{"formula": "R-3m KErS2(10-14) deposited on F-43m InAs(110)", "xc": "r2SCAN+rVV10", "separation work [J/m2]": 0.50, "shortest interatomic distance across the interface [Å]": 2.67, "interfacial dipole energy [eV]": -1.01}
{"formula": "interface of InAs with Al0.625Ga0.375As0.5Sb0.5, coherently strained to (001)-oriented InP", "xc": "HSE06+SOC", "CBO (second layer relative to the first layer) [eV]": 1.205, "VBO (first layer relative to the second layer) [eV]": 0.034, "computed band gap E_g of the first layer [eV]": 0.319, "computed band gap E_g of the second layer [eV]": 1.558}
{"formula": "Im-3m Cr(100) on top of Fd-3m Si(100)", "xc": "r2SCAN+rVV10 with HSE06 band edges", "remark": "this method failed a lab check: a barrier's change between two metals on one substrate", "electron barrier height [eV]": 0.62, "hole barrier height [eV]": 0.50, "observed": "Cr on Si: Schottky barrier for electrons = 0.61 eV (300 K), Schottky barrier for holes = 0.5 eV (p-type)"}
{"formula": "Mo2C(101) covered by Sr(001)", "xc": "r2SCAN+rVV10", "interfacial distance [Å]": 1.99}